Computed values

According to HSE06-D3(BJ)//r²SCAN+rVV10, the reaction [C3H3N2]H* + Hf(NMe2)4 → [C3H3N2]Hf(NMe2)3* + HNMe2 (Hf(NMe2)4 = tetrakis(dimethylamido)hafnium) at a full inhibitor layer of imidazole (bound by imidazole + OH* → C3H3N2* + H2O; 3.3 per nm²) on amorphous HfO$_2$ with 6.7 OH per 100 Å² of surface (in-plane cell area 1.19 nm²) (remark: not checked against measurements; one patch of a glass that a learned potential made) has a saddle-point energy relative to the isolated reactants of -0.96 eV, a ΔE$_{rxn}$ (separated reactants → adsorbed products) of -1.76 eV and an overall reaction energy, separated reactants to separated products of -1.23 eV. According to transition-state theory on r²SCAN+rVV10, the reaction [C6H5N]H* + Mo(NtBu)2(NMe2)2 → [C6H5N]Mo(NtBu)2(NMe2)* + HNMe2 (Mo(NtBu)2(NMe2)2 = bis(tert-butylimido)bis(dimethylamido)molybdenum) at a full inhibitor layer of aniline (bound by aniline → C6H6N* + ½ H2; 2.7 per nm²), less one molecule per cell, on clean tungsten (110) surface (in-plane cell area 1.48 nm², pressure of the gas 10 Pa) (remark: not checked against measurements; with estimated vibrations) has a log10 of the net rate per site in s⁻¹ at 150 °C, for this reaction in the absence of competing ones of -0.3, a log10 of the net rate per site in s⁻¹ at 250 °C, for this reaction in the absence of competing ones of -1.5 and a log10 of the net rate per site in s⁻¹ at 350 °C, for this reaction in the absence of competing ones of -2.3. According to RPBE//r²SCAN+rVV10, the reaction HfCp2Me2 → Hf(C5H5)2Me* + Me* (HfCp2Me2 = bis(cyclopentadienyl)dimethylhafnium) on bare Mo(110) (1.12 nm² cell) (remark: not checked against measurements; other bonds change too) has a ΔE$_{rxn}$ (separated reactants → adsorbed products) of 0.50 eV. At the transition-state theory on rev-vdW-DF2//r²SCAN+rVV10 level, the reaction Ru(tmm)(CO)3 → Ru(tmm)(CO)2* + CO* (Ru(tmm)(CO)3 = tricarbonyl(trimethylenemethane)ruthenium) at a full inhibitor layer of (dimethylamino)dimethyl(octyl)silane (bound by SiMe2(nOct)(NMe2) → SiC12H28N* + ½ H2; 1.9 per nm²) on clean ruthenium (0001) surface (in-plane cell area 1.57 nm², pressure of the gas 10 Pa) (remark: not checked against measurements; from a constrained structure, not a true saddle; the rate leaves out the wait in a deeper state, so may be far too fast; the top may be a constrained point on the way into the layer; with estimated vibrations) shows an Arrhenius activation energy of the reaction from the adsorbed state at 250 °C of 0.61 eV, a log10 of the surface reaction rate constant relative to the adsorbed state, k in s⁻¹, T = 250 °C of 6.2, a lg(k$_{rev}$/s⁻¹), T = 250 °C of -7.9 and a log10 γ (γ = reaction probability per collision) at 250 °C of -4.5. At the transition-state theory on r²SCAN+rVV10 level, MoCl5 adsorbed on a full inhibitor layer of octylphosphonic acid (bound by OctPO3H2 → PC8H18O3* + ½ H2; 5.0 per nm²), less one molecule per cell, on clean TiN (100) facet (in-plane cell area 1.78 nm²) (remark: not checked against measurements; each molecule is taken to wait as the bound ion; the adsorbed precursor is ionized, so this holds only at about one per cell; with estimated vibrations) shows an Arrhenius activation energy for molecular desorption (400 °C) of 1.43 eV, a log10 of the pre-exponential for desorption of the adsorbed molecule without reaction, in s⁻¹, at 400 °C of 16.8, a common logarithm of k$_{des}$ in s⁻¹ for the molecularly adsorbed species leaving intact at 250 °C of 3.0, a common logarithm of k$_{des}$ in s⁻¹ for the molecularly adsorbed species leaving intact at 400 °C of 6.1 and a common logarithm of k$_{des}$ in s⁻¹ for the molecularly adsorbed species leaving intact at 550 °C of 8.1. According to transition-state theory on optB88-vdW//r²SCAN+rVV10, the reaction C6H11* + H2 → C6H12 + H* at a full inhibitor layer of 3-hexyne (bound by hexyne + H* → C6H11*; 2.7 per nm²) on amorphous WO$_3$ with an OH density of 4.1 nm⁻², as a model of native W oxide (in-plane cell area 1.46 nm², pressure of the gas 10 Pa) (remark: r2SCAN+rVV10 missed its lab check on layers' densities and losses; an approximate top, which may be no true saddle; one patch of a glass that a learned potential made; the loss may only thin the layer; with estimated vibrations) has a log10 of the net rate per site in s⁻¹ at 150 °C, for this reaction in the absence of competing ones of -27.3, a log10 of the net rate per site in s⁻¹ at 250 °C, for this reaction in the absence of competing ones of -21.4, a log10 of the net rate per site in s⁻¹ at 350 °C, for this reaction in the absence of competing ones of -17.3 and a log10 of the net rate per site in s⁻¹ at 450 °C, for this reaction in the absence of competing ones of -14.4. According to transition-state theory on optB88-vdW//r²SCAN+rVV10, the reaction [C8H17O3P]H* + Hf(NMe2)4 → [C8H17O3P]Hf(NMe2)3* + HNMe2 (Hf(NMe2)4 = tetrakis(dimethylamido)hafnium) at a full inhibitor layer of octylphosphonic acid (bound by OctPO3H2 + OH* → PC8H18O3* + H2O; 4.1 per nm²) on amorphous SiO$_2$ with 4.1 OH per 100 Å² of surface (in-plane cell area 1.45 nm², pressure of the gas 10 Pa) (remark: not checked against measurements; one patch of a glass that a learned potential made; the slab has a lower form; with estimated vibrations) has an Arrhenius activation energy of the reaction from the adsorbed state at 250 °C of 1.90 eV, a log10 of the surface reaction rate constant relative to the adsorbed state, k in s⁻¹, T = 250 °C of -8.4 and a log10 γ (γ = reaction probability per collision) at 250 °C of -18.1. At the r²SCAN+rVV10 level, H2O adsorbed on a full inhibitor layer of 1-hexyne (bound by BuCCH → C6H9* + ½ H2; 6.1 per nm²) on clean copper (111) surface (in-plane cell area 1.48 nm²) (remark: includes a rearrangement of the surface) shows a closest approach of the molecule's H to any surface C atom of 2.15 Å and a net Bader charge on the adsorbed molecule of -0.05 e.